Simulation summary

We ran rev-vdW-DF2 on CH₃OH(ads) → CH₃(ads) + OH(ads) on EtCp-precovered Mo(110) (2.3 (EtCp) per nm²) (simulation cell of 1.75 nm² in the surface plane) and found that its length of the breaking C-O bond in the transition state is 2.02 Å, its magnitude of the imaginary frequency at the transition state in the rigid-slab approximation is 335 cm⁻¹, its total net Bader charge of the adsorbed species in the TS geometry is -0.46 e and its zero-point energy correction to the forward activation energy is -0.12 eV.
When the protolytic elimination of HBr from BBr₃ + (CH₃)₂NNH₂ to form BBr₂NHN(CH₃)₂ in the gas phase is calculated with transition-state theory with Eckart tunneling on r²SCAN-D4//ωB97X-D3(BJ) (remark: the same calculation in ωB97M-V missed its lab check on rates; overstated, as the saddle lies below the reactants), the common logarithm of the high-pressure limiting rate coefficient in cm³ molecule⁻¹ s⁻¹ at 100 °C is -12.8, the common logarithm of the high-pressure limiting rate coefficient in cm³ molecule⁻¹ s⁻¹ at 200 °C is -13.4, the common logarithm of the high-pressure limiting rate coefficient in cm³ molecule⁻¹ s⁻¹ at 300 °C is -13.7 and the common logarithm of the high-pressure limiting rate coefficient in cm³ molecule⁻¹ s⁻¹ at 400 °C is -13.9.
We ran DD-RSH-CAM on copper replacing aluminum in Al₄Sb₃As (#215) (atomically ordered alloy) (remark: this method missed its lab check on levels) and found that its 300 K emission peak width (FWHM) for capture of a CBM electron by the -1 charge state is 0.22 eV.
We ran r²SCAN on a Zn atom (neighbours O at 1.95, 1.98 and 2.02 Å; H at 1.76 Å; nearest metal Zn at 2.90 Å; 1.76 Å from the defect) at an O vacancy holding two H (charge +2; as one H on metal and a hydroxyl; the missing O was bonded to 4 Zn; nearest metals Zn at 1.9 Å, Zn at 1.9 Å, Zn at 2.1 Å, Zn at 3.2 Å and Zn at 3.4 Å) in non-crystalline In-Zn oxide of metal composition In:Zn = 1:3 (remark: such values missed their lab check; a learned potential made the glass) and found that its QCC C_Q for Zn-67 is 12.2 MHz and its quadrupole asymmetry parameter η is 0.65.
When a complex of silicon replacing aluminum and chlorine replacing oxygen in α-Al₂O₃ (#167) (charge -1, spin 1/2, about C1 symmetry, nucleus: O with 3 Al at 1.83 to 1.94 Å and 1 Si at 1.84 Å, 1.84 Å from the atom with the most spin) is calculated with r²SCAN on HSE06 geometries, the ¹⁷O quadrupole coupling constant is -1.69 MHz and the local spin population from Voronoi analysis is 0.067 electrons.
When an O atom (neighbours In at 2.06 Å (which has 5 O), In at 2.09 Å (5 O), In at 2.13 Å (5 O)) in amorphous In-Zn oxide (In:Zn = 2:1) (defect-free, quenched sample 8, 1 eV broadening, energy scale calibrated to ZnO's measured peak) is calculated with LAK with a full core hole on r²SCAN geometries (remark: such values missed their lab check; a learned potential made the glass), the E_onset (O K-edge, σ = 0.25 Mb) is 531.44 eV, the centroid energy of the O K-edge absorption spectrum between 528 and 548 eV is 538.00 eV, the energy position of peak 1 of 2 in the O K-edge X-ray absorption near-edge structure is 532.8 eV and the energy of the 2nd of 2 peaks in the O K-edge XANES is 534.9 eV.
When the etch step (*O)3Si(CH3) + HF(g) + H2O(g) → (*O)3SiF + CH4(g) + H2O(g) (HF replacing CH3, with H2O as the proton's relay) on α-cristobalite SiO₂(101) with 4.9 × 10¹⁴ Si-CH₃ cm⁻² (periodic slab with a lateral area of 1.63 nm²) is calculated with r²SCAN+rVV10, the length of the newly formed Si–F bond in the product is 1.58 Å.
When a Ga atom (bonded to 4 O; 3.97 Å from the defect) at an O vacancy holding one H (charge +1; as H on metal; the missing O was bonded to 1 Ga and 3 Zn; nearest metals Ga at 1.8 Å, Zn at 2.0 Å, Zn at 2.5 Å, Zn at 2.7 Å and Ga at 3.2 Å) in non-crystalline Ga-Zn oxide of metal composition Ga:Zn = 1:5 is calculated with HSE06 on r²SCAN geometries (remark: such values missed their lab check; a learned potential made the glass), the ⁷¹Ga QCC (C_Q) is -16.4 MHz.
We ran optB88-vdW//rev-vdW-DF2 on Al(CH3CH(CH2)CH3)3 adsorbed on Al-terminated RuAl(100) precovered with 14.9 Al per nm² (1.61 nm² cell) (remark: the same calculation in rev-vdW-DF2 missed its lab check on clean surfaces; an adsorbed state may be short-lived; the layer is metastable; the clean surface was searched harder than the layer; it binds differently on the clean surface) and found that its coverage-induced change in adsorption energy from the clean surface (positive if weaker) is 0.40 eV.
We ran r²SCAN on an In atom (bonded to 6 O; to 7 O without the defect; 2.64 Å from the defect) at an O vacancy (charge 0; the missing O was bonded to 3 In and 1 Ga; nearest metals Ga at 1.6 Å, In at 2.0 Å, In at 2.6 Å, In at 2.6 Å and In at 3.6 Å) in amorphous multicomponent oxide with In, Ga and Zn cations in a mole ratio of 3:2:1 (remark: not checked against measurements; a learned potential made the glass; with the core hole its sign may differ) and found that its initial-state chemical shift of the In 1s binding energy from its mean in the defect-free film is 0.43 eV and its defect-induced initial-state shift in the In 1s binding energy of the same atom is 0.13 eV.
When randomly distributed Zn_Al substitutional defects in NiAl (#221) (c = 11.8/100 per lattice site, or 24% relative to Al sites only, static ions, directional average) is calculated with LDA + Kubo-Greenwood on PBEsol geometries, the ρ_res is 3.2 μΩ-cm and the ratio of residual resistivity ρ_0 to defect content is 0.27 μΩ cm per % of sites.
When polar orthorhombic (Pca21) ZrO₂ with La on 6.25% of the cation sites and Nb on 6.25% of the cation sites ((001)-oriented film at -2% epitaxial strain, biaxial, one Zr₂₈La₂Nb₂O₆₄ special quasirandom structure, uniform switching through the Pbcm phase, oxygen ions passing through the cation planes) is calculated with HSE06 on r²SCAN+rVV10 geometries, the theoretical electronic band gap (at the transition state) is 4.71 eV.
We ran RPBE//r²SCAN+rVV10 on the etch step F2(g) → F (on the site's neighbour Si) + F (on the site's own Si), with the surface's Si-Si (the named bond) parted (the first reaction of F2 near the Si-Si chain bond of (*Si)(*SiH)2SiH) on Si(110), with one H on each top Si atom (1.25 nm² cell) (remark: not checked against measurements; a state is metallic, and so sensitive to the k-mesh; a state may be no true minimum; a structure isn't fully relaxed) and found that its adsorption energy ΔE_ads of the unreacted species (more negative = more strongly bound) is -0.03 eV.
We ran r²SCAN molecular dynamics on the recoil ejection of SiO2(OH)2 from the surface of 2×1 reconstructed Si₀.₅Ge₀.₅(100) surface, each dimer atom bearing one H, with O added at a density of 13.1 per square nanometre (kick along the outward normal to the group SiO2(OH)2 as a whole with ligands that it shared with its neighbours, which has 1 O-Ge and 1 O-Si bonds to the surface and whose Si lies 1.80 Å below the highest atom, 1.22 nm² cell at 0 K, one trajectory after a recoil of 12.43 eV, the departing fragment being the kicked atoms with any ligands that hung on them, less any that have broken away) (remark: may be off, as the trajectory didn't conserve energy well) and found that its rise of the departing fragment at 184.32 fs is 3.51 Å.
We ran ωB97X-D3(BJ) on gaseous W(CO)4(PMe3)⁻ (doublet, anion of: tetracarbonyl(trimethylphosphine)tungsten) and found that its largest angle subtended at W by C and P is 177 degrees.
When a complex of yttrium replacing zirconium and scandium replacing hafnium in HfZrO₄ (#7) (polar orthorhombic, layer-by-layer Hf/Zr ordering on (001), defect charge 0) is calculated with r²SCAN (remark: such values missed their lab check), the initial-state ΔBE(O 1s) vs. defect-free crystal (single atom at r = 2.9 Å from defect center) is -0.29 eV, the initial-state ΔBE(O 1s) vs. defect-free crystal (single atom at r = 3.0 Å from defect center) is 0.03 eV, the initial-state ΔBE(O 1s) vs. defect-free crystal (single atom at r = 3.4 Å from defect center) is -0.12 eV, the initial-state ΔBE(O 1s) vs. defect-free crystal (single atom at r = 3.7 Å from defect center) is 0.07 eV, the initial-state ΔBE(O 1s) vs. defect-free crystal (single atom at r = 3.8 Å from defect center) is -0.21 eV and the initial-state ΔBE(O 1s) vs. defect-free crystal (single atom at r = 3.9 Å from defect center) is -0.15 eV.